[r2SCAN + transition-state theory with a kT/h prefactor] Si dangling bond backed by two C and one N near the nitrided SiO2/4H-SiC(11-20) interface, 0.6 Å into the 4H-SiC from interface 1, total charge 0, reaction: Si• + H2O → Si-OH + H (remark: one path at one site in one model; the bonds that change differ from those named; the reactants have a lower arrangement; not checked against measurements): log10 of the ZPE-corrected forward rate constant in s⁻¹ at 125 °C = 6.7, log10 of the ZPE-corrected forward rate constant in s⁻¹ at 400 °C = 9.5